Relaxed structures from a DFT study of F on Te's site in BiSbTe3 (P2/m)

They can include metastable forms and reference structures, such as a clean host or a free molecule. Learned potentials proposed many of the starting structures, and made any amorphous part.

A periodic cell (Bi10FSb10Te29, charge +1), relaxed in r2SCAN+rVV10:
50
Lattice="-7.5259 8.6777 0.0044 5.0161 4.3389 10.3884 2.5098 8.6777 -10.3928" pbc="T T T"
Sb 1.082 10.863 -8.514
Bi -2.584 13.104 -8.252
Te 0.077 8.711 -6.696
Te 0.08 13 -6.692
Te -3.83 15.306 -6.583
Te -1.176 6.499 -3.794
Te -1.214 15.222 -3.769
Te 2.447 8.734 -3.676
Te -1.191 10.838 -3.749
Te -5.104 13.013 -3.685
Te 2.437 12.99 -3.705
Te -1.251 19.501 -3.709
Bi -2.494 12.995 -2.056
Sb 1.181 15.164 -2.074
Sb 1.223 6.487 -1.987
Bi -2.478 8.648 -2.044
Sb -6.281 10.832 -1.978
Sb 1.246 10.824 -1.952
Bi 5.013 12.99 -2.012
Bi -2.524 17.381 -1.969
Te -3.723 10.846 -0.058
Te -0.023 4.349 -0.049
Te 0.01 8.655 -0.003
Te 3.749 10.839 0.041
Te 7.522 13.006 0.003
Te 0.012 13.052 0.012
Te 3.731 6.422 0.097
Te -3.812 6.581 0.089
Te 3.804 15.247 0.106
Te 0.002 17.326 0.06
Bi -5.001 8.755 1.948
Bi 2.514 4.258 1.972
Sb -1.212 6.519 2.045
Sb -1.218 10.856 2.012
Sb 6.274 10.872 2.035
Sb -1.238 15.195 2.03
Bi 2.494 8.653 2.068
Bi 2.433 13.017 2.1
F 1.748 2.179 2.771
Te -2.411 8.685 3.677
Te 5.102 8.667 3.713
Te -2.459 12.944 3.7
Te 1.226 6.437 3.783
Te 1.201 10.834 3.801
Te 1.188 15.192 3.824
Te 3.798 6.482 6.615
Te -0.096 8.699 6.697
Te -0.106 12.998 6.715
Bi 2.547 8.646 8.275
Sb -1.274 10.853 8.439

A periodic cell (Bi10FSb10Te29, charge -1), relaxed in r2SCAN+rVV10 with forces of up to 0.11 eV/Å left:
50
Lattice="-7.5259 8.6777 0.0044 5.0161 4.3389 10.3884 2.5098 8.6777 -10.3928" pbc="T T T"
Sb 1.539 10.694 -8.316
Bi -2.469 13.059 -8.292
Te 0.107 8.661 -6.695
Te 0.138 12.939 -6.692
Te -3.834 15.222 -6.6
Te -1.244 10.823 -3.751
Te -1.231 15.168 -3.755
Te -1.249 6.494 -3.731
Te 2.423 8.706 -3.677
Te -5.156 13.02 -3.655
Te 2.405 12.974 -3.725
Sb 1.194 6.472 -1.967
Bi -2.547 8.657 -2.007
Sb -6.352 10.846 -1.972
Sb 1.229 10.806 -1.982
Bi -2.487 13.015 -2.035
Bi 4.96 12.988 -2.026
Bi -2.468 17.322 -2.015
Sb 1.325 15.176 -1.894
Te -0.021 4.311 -0.013
Te -0.041 8.672 0.023
Te -3.821 10.842 -0.002
Te 3.723 10.82 0.023
Te -0.04 13.023 0.024
Te 7.481 12.967 -0.031
Te 3.752 15.166 0.013
Te 0.006 17.34 0.006
Te 3.723 6.466 0.068
Te -3.851 6.602 0.092
Bi 2.568 4.327 2.05
Sb -1.292 10.835 2.008
Sb 6.277 10.835 2.048
Bi 2.494 13.023 2.044
Sb -1.208 15.215 2.011
Sb -1.311 6.506 2.063
Bi 2.452 8.667 2.059
Bi -5.311 8.974 2.16
F -5.123 11.05 3.28
Te -2.535 8.665 3.665
Te 5.075 8.664 3.718
Te -2.415 13.041 3.705
Te 1.182 6.467 3.796
Te 1.163 10.846 3.765
Te 1.219 15.197 3.792
Te -3.745 10.821 6.645
Te 3.725 6.519 6.663
Te -0.11 8.68 6.712
Te -0.129 13.021 6.691
Sb -1.296 10.823 8.368
Bi 2.471 8.715 8.457

A periodic cell (Bi10FSb10Te29, charge +1), relaxed in r2SCAN+rVV10:
50
Lattice="-7.5259 8.6777 0.0044 5.0161 4.3389 10.3884 2.5098 8.6777 -10.3928" pbc="T T T"
Sb 1.268 10.851 -8.391
Bi -2.501 13.012 -8.377
Te 0.074 8.644 -6.709
Te 0.104 13.012 -6.708
Te 3.687 10.845 -6.551
Te -3.771 15.249 -6.649
Te -1.182 10.85 -3.794
Te -1.279 6.61 -3.664
Te 2.404 8.673 -3.663
Te -5.116 13.085 -3.739
Te -1.241 15.079 -3.669
Te 2.447 13.035 -3.649
Sb -6.246 10.85 -2.13
Bi -2.572 8.828 -1.977
Sb 1.223 10.837 -1.98
Bi -2.574 12.854 -2.012
Bi 5.063 12.987 -2.015
Bi -2.506 17.292 -2.016
Sb 1.206 6.538 -1.938
Sb 1.211 15.12 -1.928
F -3.593 10.87 -1.054
Te 0.006 4.326 0.044
Te -3.768 6.552 0.015
Te -7.472 8.693 0.016
Te -0.008 8.696 0
Te 3.772 10.855 0.005
Te -0.04 12.983 0.03
Te -3.763 15.142 0.033
Te 3.775 15.168 0.039
Te 0.002 17.355 0.005
Sb -1.264 6.481 1.934
Sb 6.274 10.888 1.922
Bi 2.544 8.643 1.958
Bi 2.498 13.052 2.014
Sb -1.242 15.199 2.017
Bi 2.485 4.301 2.071
Bi -5.033 8.707 2.136
Sb -1.208 10.836 2.182
Te 1.267 6.42 3.713
Te 5.102 8.704 3.675
Te -2.395 8.597 3.781
Te 1.187 10.805 3.773
Te -2.422 13.035 3.761
Te 1.217 15.207 3.774
Te -3.723 10.812 6.644
Te 3.872 6.547 6.666
Te -0.078 8.637 6.743
Te -0.083 13.008 6.664
Bi 2.501 8.729 8.426
Sb -1.287 10.814 8.393

A periodic cell (Bi10FSb10Te29, charge -1), relaxed in r2SCAN+rVV10 with forces of up to 0.10 eV/Å left:
50
Lattice="-7.5259 8.6777 0.0044 5.0161 4.3389 10.3884 2.5098 8.6777 -10.3928" pbc="T T T"
Sb 1.293 10.818 -8.413
Bi -2.51 13.075 -8.34
Te 0.13 8.666 -6.723
Te 0.119 13 -6.714
Te -3.77 15.265 -6.719
Te 3.753 10.853 -6.534
Te -1.177 10.85 -3.82
Te -5.13 13.102 -3.772
Te -1.23 6.592 -3.716
Te 2.42 8.674 -3.668
Te -1.237 15.079 -3.661
Te 2.478 13.024 -3.626
Sb -6.153 10.849 -2.171
Bi -2.531 8.773 -2.064
Sb 1.26 10.846 -1.974
Bi -2.59 12.892 -2.039
Bi -2.534 17.304 -1.969
Sb 1.172 6.56 -1.923
Bi 5.111 13.023 -1.94
Sb 1.206 15.078 -1.881
F -3.825 10.848 -1.308
Te 0.028 4.351 0.046
Te -3.77 6.56 -0.008
Te -7.421 8.685 0.04
Te -0.045 8.707 -0.008
Te 3.748 10.846 -0.022
Te -0.049 12.952 0.011
Te -3.757 15.125 0.023
Te 3.821 15.179 0.021
Te 0.012 17.331 0.006
Sb -1.216 6.451 1.892
Sb -1.852 10.739 1.933
Bi -4.728 9.052 2.006
Sb 6.377 10.904 1.976
Sb -1.269 15.184 1.975
Bi 2.532 4.279 2.111
Bi 2.488 8.76 2.066
Bi 2.43 12.965 2.104
Te 1.215 6.484 3.704
Te 5.107 8.669 3.659
Te -2.453 12.987 3.746
Te -2.396 8.608 3.796
Te 1.261 10.842 3.795
Te 1.207 15.195 3.758
Te -0.086 12.98 6.609
Te 3.869 6.528 6.662
Te -3.726 10.81 6.667
Te -0.07 8.628 6.756
Bi 2.51 8.699 8.437
Sb -1.272 10.801 8.377

A periodic cell (Bi10FSb10Te29, charge +1), relaxed in r2SCAN+rVV10 with forces of up to 0.13 eV/Å left:
50
Lattice="-7.5259 8.6777 0.0044 5.0161 4.3389 10.3884 2.5098 8.6777 -10.3928" pbc="T T T"
Bi -2.536 12.994 -8.403
Sb 1.296 10.84 -8.297
Te 0.131 12.937 -6.725
Te 0.059 8.644 -6.625
Te 3.736 10.825 -6.633
Te -3.787 15.176 -6.637
Te -1.188 10.838 -3.765
Te -1.181 15.17 -3.767
Te -1.201 6.481 -3.747
Te 2.424 8.644 -3.695
Te 2.483 13.028 -3.696
Te -5.182 12.874 -3.558
Bi -2.478 13.01 -2.051
Bi 5.001 12.995 -2.14
Bi -2.493 17.347 -2.058
Bi -2.47 8.659 -2.045
Sb 1.281 10.792 -2.014
Sb 1.231 6.443 -1.939
Sb 1.234 15.244 -1.9
Sb -6.276 10.708 -1.831
F -6.683 8.704 -0.347
Te -0.016 4.339 0.047
Te -3.73 6.493 -0.012
Te -0.006 8.691 0.013
Te 3.773 10.844 -0.038
Te -3.752 10.879 0.003
Te 0.005 13.014 0.01
Te -3.758 15.184 -0.003
Te 3.762 15.167 0.003
Te -0.005 17.348 -0.006
Bi -5.119 8.685 1.81
Sb -1.213 15.167 1.931
Sb -1.214 6.536 1.956
Bi 2.485 8.719 1.986
Sb -1.26 10.886 2.025
Bi 2.498 13.024 2.016
Bi 2.487 4.376 2.059
Sb 6.307 10.892 2.075
Te -2.631 8.668 3.575
Te 5.168 8.767 3.624
Te -2.422 13.04 3.707
Te 1.205 15.186 3.742
Te 1.196 6.573 3.776
Te 1.184 10.847 3.764
Te 3.818 6.514 6.602
Te -3.692 10.847 6.621
Te -0.081 13.052 6.725
Te -0.177 8.834 6.794
Bi 2.524 8.638 8.336
Sb -1.251 10.982 8.503

A periodic cell (Bi10FSb10Te29, charge -1), relaxed in r2SCAN+rVV10:
50
Lattice="-7.5259 8.6777 0.0044 5.0161 4.3389 10.3884 2.5098 8.6777 -10.3928" pbc="T T T"
Bi -2.522 12.991 -8.411
Sb 1.279 10.856 -8.229
Te 0.096 13.032 -6.712
Te 0.124 8.706 -6.578
Te 3.707 10.829 -6.555
Te -3.735 15.136 -6.488
Te -1.199 6.483 -3.735
Te -1.14 10.842 -3.699
Te -1.175 15.109 -3.66
Te 2.436 8.653 -3.646
Te -5.136 12.943 -3.63
Te 2.516 13.029 -3.603
Sb -6.402 10.691 -2.051
Bi 5.131 13.012 -2.081
Bi -2.465 8.676 -2.003
Bi -2.553 12.91 -1.958
Bi -2.503 17.317 -2.024
Sb 1.222 6.437 -1.946
Sb 1.339 10.858 -1.879
Sb 1.23 15.216 -1.836
Te -0.01 4.284 0.004
Te -3.823 6.544 0.002
Te 0.008 8.663 -0.01
Te -3.849 10.76 0.039
Te 3.87 10.856 0.033
Te 0.065 13.005 -0.014
Te -3.762 15.149 0.017
Te -0.005 17.383 0.012
Te 3.803 15.186 0.061
Bi -5.583 8.582 1.946
Bi 2.467 4.323 2.023
Sb -1.258 6.588 1.972
Sb -1.321 10.783 2.036
Bi 2.503 12.977 2.021
Sb -1.263 15.225 2.038
Bi 2.584 8.692 2.056
Sb 6.636 11.302 2.062
Te -2.494 8.676 3.609
Te 1.168 6.514 3.731
Te 5.097 8.582 3.676
Te -2.436 12.96 3.689
Te 1.236 10.828 3.751
Te 1.222 15.173 3.753
Te 3.727 6.558 6.575
Te -3.738 10.809 6.577
Te -0.054 13.021 6.624
Te -0.141 8.765 6.726
Sb -1.285 10.894 8.312
Bi 2.459 8.705 8.423
F -2.471 13.191 9.157

A periodic cell (Bi10FSb10Te29, charge +1), relaxed in r2SCAN+rVV10 with forces of up to 0.12 eV/Å left:
50
Lattice="-7.5259 8.6777 0.0044 5.0161 4.3389 10.3884 2.5098 8.6777 -10.3928" pbc="T T T"
Sb 1.322 10.855 -8.434
Bi -2.464 13.071 -8.405
Te 0.093 8.658 -6.764
Te 0.144 13.009 -6.755
Te -3.729 15.299 -6.749
Te 3.734 10.844 -6.621
Te -1.146 10.849 -3.864
Te -5.096 13.103 -3.817
Te -1.23 6.594 -3.74
Te 2.434 8.68 -3.703
Te 2.468 13.04 -3.702
Te -1.219 15.11 -3.746
Sb -6.283 10.854 -2.249
Bi -2.442 8.713 -2.093
Bi -2.469 12.983 -2.136
Sb 1.286 6.536 -1.954
Sb 1.27 10.848 -2.027
Bi 5.07 12.979 -2.04
Bi -2.488 17.356 -2.031
Sb 1.283 15.138 -1.943
Te -3.732 6.546 -0.055
Te 0.024 8.682 -0.067
Te 3.786 10.865 -0.065
Te 0.043 4.317 -0.016
Te -7.451 8.709 -0.049
Te -0.025 12.999 -0.029
Te -3.73 15.144 -0.037
Te 3.793 15.174 -0.027
Te 0.036 17.358 -0.032
F -3.716 10.855 1.117
Sb -1.172 6.464 1.896
Sb 6.349 10.931 1.887
Bi 2.617 4.21 1.972
Bi 2.543 8.647 1.957
Bi -4.906 8.824 2.016
Bi 2.484 13.036 2.001
Sb -1.196 15.231 1.979
Sb -1.313 10.849 2.092
Te 1.308 6.406 3.637
Te 5.128 8.731 3.622
Te -2.377 8.601 3.726
Te 1.16 10.812 3.693
Te -2.393 13.033 3.72
Te 1.242 15.224 3.725
Te 3.848 6.547 6.573
Te -3.696 10.821 6.596
Te -0.043 12.995 6.593
Te -0.057 8.643 6.696
Sb -1.235 10.836 8.349
Bi 2.504 8.705 8.411

A periodic cell (Bi10FSb10Te29, charge +1), relaxed in r2SCAN+rVV10 with forces of up to 0.11 eV/Å left:
50
Lattice="-7.5259 8.6777 0.0044 5.0161 4.3389 10.3884 2.5098 8.6777 -10.3928" pbc="T T T"
Sb 1.295 10.852 -8.436
Bi -2.489 13.061 -8.41
Te 0.076 8.66 -6.762
Te 0.121 13.013 -6.759
Te -3.754 15.305 -6.756
Te 3.711 10.848 -6.617
Te -1.171 10.855 -3.859
Te -5.117 13.105 -3.808
Te -1.247 6.589 -3.737
Te 2.415 8.682 -3.702
Te 2.442 13.04 -3.701
Te -1.248 15.109 -3.739
Sb -6.3 10.853 -2.249
Bi -2.459 8.711 -2.091
Bi -2.497 12.985 -2.122
Sb 1.239 10.844 -2.032
Bi 5.045 12.976 -2.041
Bi -2.514 17.357 -2.027
Sb 1.253 6.541 -1.945
Sb 1.252 15.136 -1.94
Te -3.75 6.541 -0.056
Te -7.475 8.706 -0.052
Te -0.001 8.686 -0.067
Te 3.759 10.865 -0.064
Te 0.022 4.32 -0.017
Te -0.046 13.006 -0.028
Te -3.75 15.152 -0.031
Te 3.771 15.177 -0.03
Te 0.009 17.36 -0.033
F -3.621 10.875 1.133
Sb -1.199 6.465 1.886
Sb 6.312 10.93 1.881
Bi 2.59 4.232 1.985
Bi 2.512 8.667 1.979
Bi -4.941 8.806 2.022
Bi 2.449 13.026 2.014
Sb -1.217 15.236 1.972
Sb -1.382 10.85 2.086
Te 1.283 6.406 3.645
Te 5.11 8.733 3.63
Te -2.403 8.594 3.727
Te 1.134 10.817 3.71
Te -2.414 13.039 3.726
Te 1.217 15.226 3.732
Te 3.832 6.55 6.574
Te -3.72 10.821 6.598
Te -0.063 12.995 6.592
Te -0.078 8.644 6.693
Sb -1.259 10.833 8.338
Bi 2.481 8.697 8.408

A periodic cell (Bi10FSb10Te29, charge -1), relaxed in r2SCAN+rVV10:
50
Lattice="-7.5259 8.6777 0.0044 5.0161 4.3389 10.3884 2.5098 8.6777 -10.3928" pbc="T T T"
Sb 1.261 10.828 -8.423
Bi -2.48 13.058 -8.437
Te 0.037 8.656 -6.762
Te 0.098 13.005 -6.75
Te -3.773 15.267 -6.732
Te 3.684 10.825 -6.587
Te -1.227 10.825 -3.874
Te -5.129 13.023 -3.776
Te -1.223 6.539 -3.713
Te 2.388 8.673 -3.685
Te 2.383 13.017 -3.671
Te -1.244 15.111 -3.685
Bi -2.581 8.804 -2.089
Bi -2.676 12.764 -2.101
Bi 5.104 13.065 -2.127
Sb 1.221 10.862 -1.983
Sb 1.188 15.121 -1.964
Bi -2.53 17.312 -2.04
Sb 1.191 6.536 -1.921
Sb -5.56 10.878 -1.889
Te -0.041 8.649 -0.067
Te 0.036 4.277 -0.013
Te -3.774 6.56 -0.043
Te -7.48 8.716 -0.016
Te 3.705 10.84 -0.031
Te -0.083 12.999 -0.045
Te -3.759 15.12 0.01
Te 3.771 15.17 0.003
Te -0.013 17.366 -0.02
F -3.703 10.824 1.314
Sb -1.159 6.422 1.872
Bi 2.499 8.654 1.944
Sb 6.326 10.951 1.874
Bi 2.424 13.018 1.945
Bi 2.525 4.229 2.045
Bi -4.931 8.777 2.035
Sb -1.255 15.229 2.015
Sb -1.381 10.824 2.161
Te 5.072 8.709 3.637
Te 1.216 6.409 3.689
Te -2.394 8.574 3.748
Te 1.135 10.822 3.716
Te 1.219 15.213 3.719
Te -2.431 13.036 3.759
Te 3.731 6.502 6.55
Te -3.732 10.818 6.617
Te -0.056 13.025 6.635
Te -0.098 8.672 6.71
Bi 2.538 8.59 8.276
Sb -1.245 10.828 8.408

A periodic cell (Bi10FSb10Te29, charge +1), relaxed in r2SCAN+rVV10 with forces of up to 0.13 eV/Å left:
50
Lattice="-7.5259 8.6777 0.0044 5.0161 4.3389 10.3884 2.5098 8.6777 -10.3928" pbc="T T T"
Sb 1.278 10.85 -8.392
Bi -2.489 13.02 -8.392
Te 0.071 8.652 -6.723
Te 0.11 13.019 -6.721
Te -3.761 15.261 -6.668
Te 3.69 10.846 -6.559
Te -1.185 10.851 -3.806
Te -5.114 13.104 -3.759
Te -1.271 6.606 -3.682
Te 2.4 8.682 -3.668
Te 2.447 13.038 -3.655
Te -1.248 15.077 -3.67
Sb -6.153 10.849 -2.134
Bi -2.584 12.872 -2.055
Bi -2.573 8.792 -2.026
Sb 1.226 10.843 -1.987
Bi 5.084 13.005 -2.04
Bi -2.514 17.304 -2.015
Sb 1.206 6.555 -1.921
Sb 1.215 15.106 -1.916
F -3.819 10.857 -1.198
Te 0.008 4.334 0.041
Te -3.764 6.553 0.001
Te -7.467 8.7 0.006
Te -0.015 8.701 -0.022
Te 3.768 10.861 -0.006
Te -0.045 12.99 0.021
Te -3.765 15.146 0.026
Te 3.778 15.171 0.028
Te 0.001 17.359 0
Sb -1.25 6.478 1.912
Bi 2.544 8.657 1.942
Sb 6.282 10.902 1.906
Bi 2.49 13.055 2
Sb -1.239 15.205 2.015
Bi 2.468 4.312 2.066
Bi -5.023 8.713 2.107
Sb -1.213 10.84 2.228
Te 1.257 6.438 3.704
Te 5.097 8.714 3.66
Te -2.396 8.597 3.782
Te 1.201 10.809 3.783
Te -2.43 13.044 3.765
Te 1.221 15.215 3.759
Te -3.722 10.811 6.635
Te -0.083 12.998 6.633
Te 3.889 6.548 6.655
Te -0.082 8.63 6.732
Bi 2.509 8.702 8.391
Sb -1.282 10.8 8.383

A periodic cell (Bi20FSb20Te59, charge +1), relaxed in r2SCAN+rVV10:
100
Lattice="10.0357 4.3389 -10.3972 -2.5098 13.0166 10.3928 12.5419 4.3389 10.384" pbc="T T T"
Te 7.592 4.34 -6.72
Te 11.195 6.512 -6.583
Te 13.868 6.515 -3.76
Te 9.971 4.34 -3.675
Te 6.282 6.396 -3.672
Te 9.947 8.648 -3.679
Bi 12.557 8.699 -2.056
Bi 4.967 4.187 -2.002
Sb 8.738 6.478 -1.959
Sb 16.284 6.516 -2.004
Sb 8.762 10.831 -2.005
F 3.961 2.181 -1.006
Te 7.503 4.326 0.017
Te 3.764 6.459 0.018
Te 11.295 6.522 0.008
Te 7.525 8.671 0.016
Te 15.046 8.684 -0.007
Te 18.825 10.849 0.001
Te 11.291 10.856 -0.001
Te 7.537 13.031 -0.024
Sb 6.264 15.216 1.924
Bi 10.025 4.38 1.977
Sb 6.29 6.52 2.003
Sb 13.815 6.509 1.988
Bi 2.534 8.673 1.984
Bi 10.023 8.695 2.038
Bi 17.538 8.677 2.028
Sb 13.81 10.848 1.996
Sb 21.326 10.848 1.992
Sb 6.296 10.863 2.005
Bi 10.054 13.022 1.982
Bi 17.541 13.007 2.037
Sb 13.819 15.19 1.996
Bi 2.489 4.328 2.083
Bi 10.015 17.367 2.092
Te 1.237 6.431 3.71
Te 5.094 8.709 3.691
Te 12.614 8.684 3.686
Te 5.11 13.042 3.678
Te 12.613 13.024 3.68
Te 20.129 13.009 3.68
Te 8.759 15.263 3.709
Te 5.087 4.373 3.756
Te 8.727 6.522 3.754
Te 16.241 6.506 3.752
Te 16.238 10.85 3.757
Te 8.728 10.893 3.752
Te 16.244 15.191 3.752
Te 12.613 17.341 3.751
Te 14.991 8.689 6.647
Te 11.36 10.849 6.635
Te 18.874 15.143 6.633
Te 3.859 15.188 6.597
Te 11.369 15.192 6.64
Te 7.481 4.36 6.722
Te 3.835 6.549 6.652
Te 11.442 6.504 6.683
Te -0.062 8.654 6.702
Te 7.461 8.698 6.714
Te 3.772 10.96 6.717
Te 7.466 13.039 6.694
Te 14.989 13.011 6.706
Te 14.986 17.35 6.706
Sb 13.847 6.51 8.286
Bi 10.053 13.03 8.347
Bi 17.584 17.344 8.338
Bi 10.056 4.323 8.405
Sb 6.265 6.529 8.403
Bi 2.504 8.717 8.391
Bi 10.052 8.695 8.377
Sb -1.267 10.844 8.404
Sb 6.223 10.888 8.407
Sb 13.78 10.854 8.397
Bi 17.564 12.978 8.376
Bi 2.463 13.171 8.388
Sb 6.269 15.194 8.4
Sb 13.793 15.186 8.404
Bi 10.05 17.36 8.37
Te 5.016 8.703 10.397
Te 12.56 8.669 10.396
Te 8.787 10.849 10.403
Te 1.251 10.9 10.399
Te -2.477 13.023 10.395
Te 5 13.038 10.402
Te 12.547 13.002 10.382
Te 8.778 15.187 10.386
Te 16.313 15.184 10.396
Te 12.554 17.359 10.394
Te 16.313 19.518 10.39
Sb 11.278 10.809 12.324
Bi 7.514 12.996 12.395
Sb 11.298 15.173 12.39
Bi 15.041 17.338 12.435
Sb 3.77 15.195 12.497
Te 10.099 13.002 14.07
Te 13.734 15.15 14.135
Te 6.127 15.198 14.109
Te 10.087 17.348 14.065
Te 8.837 15.181 17.024
Te 12.485 17.341 17.033

A periodic cell (Bi20FSb20Te59, charge -1), relaxed in r2SCAN+rVV10:
100
Lattice="10.0357 4.3389 -10.3972 -2.5098 13.0166 10.3928 12.5419 4.3389 10.384" pbc="T T T"
Te 7.615 4.351 -6.735
Te 11.219 6.504 -6.582
Te 13.861 6.519 -3.758
Te 9.959 4.321 -3.683
Te 6.287 6.404 -3.706
Te 9.938 8.631 -3.678
Bi 4.962 4.206 -2.083
Sb 16.315 6.53 -1.987
Bi 12.519 8.67 -2.017
Sb 8.774 10.814 -2.029
Sb 8.716 6.417 -1.92
F 3.732 2.173 -1.265
Te 7.467 4.281 -0.011
Te 3.758 6.434 -0.011
Te 11.287 6.503 -0.019
Te 7.513 8.645 0.009
Te 15.059 8.686 -0.021
Te 11.283 10.852 -0.016
Te 7.542 13.022 -0.022
Sb 5.632 2.102 1.926
Sb 21.35 10.841 1.945
Sb 13.825 15.173 1.928
Sb 6.291 6.484 1.956
Sb 13.807 6.501 1.955
Bi 2.517 8.642 1.976
Bi 10.017 8.676 2.017
Bi 17.556 8.667 2.002
Sb 6.287 10.849 2.001
Sb 13.8 10.856 1.967
Bi 17.56 13.029 2.018
Bi 10.014 13.1 2.033
Sb 6.379 15.225 1.979
Bi 10.294 17.724 1.95
Bi 2.53 4.241 2.089
Bi 9.946 4.26 2.066
Te 5.054 4.322 3.74
Te 1.202 6.463 3.686
Te 8.699 6.503 3.739
Te 16.243 6.5 3.727
Te 5.086 8.676 3.663
Te 12.608 8.673 3.657
Te 8.723 10.864 3.734
Te 16.244 10.854 3.723
Te 5.1 13.025 3.66
Te 12.616 13.031 3.664
Te 20.152 13.007 3.655
Te 16.236 15.192 3.739
Te 8.744 15.275 3.678
Te 12.613 17.333 3.778
Te 14.979 8.698 6.59
Te 11.354 10.849 6.624
Te 18.87 15.139 6.624
Te 3.861 15.174 6.552
Te 11.355 15.183 6.619
Te 7.51 4.351 6.709
Te 3.829 6.542 6.657
Te 11.438 6.506 6.653
Te -0.064 8.644 6.701
Te 7.463 8.709 6.71
Te 3.775 10.925 6.677
Te 7.452 13.02 6.681
Te 14.988 13.005 6.687
Te 15.002 17.363 6.684
Sb 6.272 6.519 8.336
Sb 13.91 6.502 8.251
Bi 10.031 13.02 8.348
Bi 2.461 13.114 8.304
Bi 17.589 17.35 8.341
Bi 10.133 4.347 8.396
Bi 2.496 8.722 8.399
Bi 10.051 8.704 8.384
Sb -1.286 10.832 8.397
Sb 13.774 10.846 8.384
Sb 6.224 10.929 8.436
Bi 17.553 12.969 8.369
Sb 6.259 15.18 8.387
Sb 13.788 15.198 8.363
Bi 10.051 17.373 8.354
Te 12.547 12.999 10.348
Te 8.811 6.505 10.394
Te 12.591 8.649 10.365
Te 5.014 8.699 10.407
Te 1.262 10.923 10.407
Te 8.774 10.852 10.36
Te -2.424 13.028 10.395
Te 4.959 13.051 10.386
Te 8.761 15.184 10.365
Te 16.313 15.182 10.366
Te 12.553 17.354 10.364
Te 16.304 19.523 10.352
Sb 11.305 10.819 12.319
Sb 11.289 15.173 12.38
Bi 15.063 17.349 12.399
Bi 7.443 13.095 12.471
Te 10.114 12.99 14.037
Te 10.094 17.352 14.035
Te 13.739 15.152 14.098
Te 6.234 15.194 14.189
Te 8.869 15.175 17.014
Te 12.469 17.299 16.986

A periodic cell (Bi10FSb10Te29, charge +1), relaxed in r2SCAN+rVV10 with forces of up to 0.11 eV/Å left:
50
Lattice="-7.5259 8.6777 0.0044 5.0161 4.3389 10.3884 2.5098 8.6777 -10.3928" pbc="T T T"
Sb 1.276 10.853 -8.395
Bi -2.494 13.017 -8.389
Te 0.077 8.649 -6.72
Te 0.111 13.024 -6.717
Te -3.764 15.256 -6.662
Te 3.688 10.85 -6.553
Te -1.176 10.848 -3.813
Te -5.112 13.091 -3.759
Te -1.265 6.596 -3.688
Te 2.41 8.678 -3.67
Te 2.453 13.04 -3.657
Te -1.241 15.075 -3.67
Sb -6.186 10.843 -2.124
Bi -2.572 8.804 -2.021
Sb 1.227 10.84 -1.991
Bi -2.58 12.856 -2.044
Bi 5.074 12.995 -2.028
Bi -2.508 17.295 -2.016
Sb 1.212 6.544 -1.938
Sb 1.216 15.11 -1.924
F -3.719 10.854 -1.16
Te 0.01 4.332 0.04
Te -3.76 6.561 0.007
Te -7.467 8.698 0.008
Te -0.009 8.702 -0.024
Te 3.772 10.858 -0.004
Te -0.035 12.984 0.016
Te -3.76 15.141 0.025
Te 3.783 15.173 0.03
Te 0.004 17.356 0
Sb -1.258 6.486 1.922
Bi 2.542 8.649 1.941
Sb 6.277 10.892 1.913
Bi 2.496 13.056 2.003
Sb -1.24 15.201 2.008
Bi 2.47 4.314 2.074
Bi -5.032 8.713 2.115
Sb -1.21 10.843 2.204
Te 1.261 6.441 3.711
Te 5.104 8.707 3.663
Te -2.393 8.601 3.776
Te 1.198 10.808 3.775
Te -2.423 13.041 3.762
Te 1.222 15.213 3.762
Te -3.719 10.81 6.637
Te -0.088 12.999 6.637
Te 3.894 6.547 6.663
Te -0.074 8.635 6.735
Bi 2.512 8.713 8.406
Sb -1.281 10.804 8.381
